Calculated properties

[r2SCAN with HSE06 band edges] rhombohedral YOF (space group R-3m), interstitial As, in the growth that favours it most, with chemical potentials relative to the elements of 0 eV for As (remark: a lower state may be missing; an unsure finite-size correction; not checked against measurements): formation energy in the +4 charge state with the Fermi level at the valence band maximum = -3.99 eV
[LAK + Landauer transport] Sc-doped Σ5 (210)[001] symmetric tilt grain boundary in fcc Rh, on Rh sites, solute coverage 1.24 atoms/nm² (remark: the same calculation in r2SCAN missed its lab check on pure metals' clean boundaries; may not be converged): increase in resistance-area product over the clean boundary = 0.067 fΩ m², AR = 0.369 fΩ m², electron reflection coefficient R (mean) = 46.7 %, Landauer–Büttiker conductance per unit area = 1.265 ×10¹⁵ S/m²